Simulation summary

DFT-r2SCAN gives S-substituted 3C-SiC (F-43m) at a doping level of 3.0×10²¹ atoms/cm³ (6.25% of Si lattice positions) (periodic doping, neutral charge state, lattice vectors held at pristine r2SCAN values, 3m symmetry at the dopant) (remark: not checked against measurements; another form is close in energy, and other methods may prefer it) a mean nearest-neighbor distance of S of 1.992 Å, a shortest nearest-neighbor distance of S of 1.808 Å, a longest nearest-neighbor distance of S of 2.543 Å, a displacement of S from the lattice site of 0.55 Å, a mean nearest-neighbor distance of the replaced atom in the undoped host of 1.887 Å and a mean linear lattice strain if the cell were freed of 0.194 %.
DFT-r2SCAN gives the F-43m phase of AlSb with S-for-Sb substitution at 6.25% of the Sb positions (doping level 1.1×10²¹ cm⁻³) (ordered array of neutral impurities with -43m local symmetry, at the pure host's r2SCAN+rVV10 lattice parameters) (remark: not checked against measurements) a mean nearest-neighbor distance of S of 2.512 Å, a displacement of S from the lattice site of 0.00 Å and a mean nearest-neighbor distance of the replaced atom in the undoped host of 2.667 Å.